Computed values

## the first transition state in the aqueous cleavage of the Si-N bond of Si(NH2)2F-NHSiH3 (a cluster model of silicon nitride) by water (helped by ethylenediamine), 3 further explicit waters, etchant at 1 mol/L, associative path; at this point: Si-O forms
ωB97M-V/SMD//B3LYP-D4 results
Si–N(leaving group) Wiberg bond index: 0.76
charge of the central Si in Knizia's intrinsic atomic orbital scheme: 1.84 e
q_IAO(leaving N): -1.20 e
Si-O Wiberg bond order (forming bond): 0.10

## fourth intermediate in the aqueous cleavage of the Si-N bond of Si(NH2)2-NH in the ring Si(NH2)2NH(SiH2NH)2 (a cluster model of silicon nitride) by acid hydrolysis with H3O⁺, 3 further explicit waters, etchant at 1 mol/L, associative path; at this point: adduct
ωB97M-V/SMD//B3LYP-D4 results
Si–N(leaving group) Wiberg bond index: 0.50
charge of the central Si in Knizia's intrinsic atomic orbital scheme: 1.75 e
q_IAO(leaving N): -0.97 e
Wiberg bond index of the newly formed Si–O bond: 0.80